DFT results

According to CHGNet 0.3.0+D3(BJ) (machine-learned potential), a nanosheet of rhombohedral MoS₂ (number of layers: 2) has a cleavage energy Ecl of 0.5 J/m2.
At the PW91 level, ordered Hf₀.₅Ti₀.₅VO₄ (space group No. 21) (remark: doubtful: it includes the strain energy of another functional's geometry) shows an energy relative to the composition-weighted average of TiVO₄ and HfVO₄ in their I4̄m2 forms of -0.077 meV per atom.
At the DFT-PBEsol level, palladium substituting for copper (PdCu) in Cu3Au-type PtCu₃ (1-in-24 replacement) shows a mean density of states in a window of roughly ±0.4 eV centred on EF of 0.447 states/eV per atom.
At the DFT-PBE level, Ba₂OI₂ (space group No. 72) shows a B0 of 21 GPa.
At the DFT-PBEsol level, the Zr₂CN(110) surface (space group No. 123) (4.6 Å slab) shows an average nearest-neighbor distance ⟨dNN⟩ of 2.203 Å, a z_max − z_min of the slab's atomic positions of 2.295 Å and a minimum nearest-neighbour distance of 2.176 Å.
At the DFT-HSE06 level, a nanosheet of CrSiS₃ (remark: not the ground state; doubtful: the step to a band edge, which was taken from another method's bands, may not hold here) shows an EA of 4.5 eV.
At the DFT (LDA) level, the M'-type TaYO₄(010) surface (11.1 Å slab) shows an EA of 3.7 eV.
At the PBE0 level, a neutral gallium vacancy (VGa) (site 2 of 2) in ordered In₀.₂₅Ga₀.₂₅Al₀.₅N (space group No. 8) (32 atoms/cell) shows a calculated energy of the lowest unoccupied state relative to the highest occupied state of 1.057 eV, a net μ_spin per cell of 3 Bohr magnetons and a largest local magnetic moment (spin contribution) of 0.567 Bohr magnetons.
According to DFT-PBE, the rock-salt PbTe(110) surface (space group No. 225) (9.1 Å slab) (remark: doubtful: it includes the strain energy of another functional's geometry) has a surface energy of 0.3 J/m2.
At the DFT-r2SCAN level, a neutral carbon antisite on the indium site (CIn) in InNb₂C MAX phase (relative to the pure elements, supercell of 32 atoms) (remark: doubtful: it includes the strain energy of another functional's geometry) shows a defect formation enthalpy ΔHf of 3.2 eV.
According to DFT-PBEsol, a neutral Sr vacancy in Sr2HfTiO6 (space group I4/m) (40-atom cell) has a mean outward relaxation of the nearest neighbours around the defect of 0.112 Å and a largest displacement of a host atom of 0.232 Å.
According to DFT-PBE, the FeB-type HfSi(100) surface (6.9 Å slab) has an average nearest-neighbor distance ⟨dNN⟩ of 2.545 Å, a z_max − z_min of the slab's atomic positions of 5.239 Å and a minimum nearest-neighbour distance of 2.435 Å.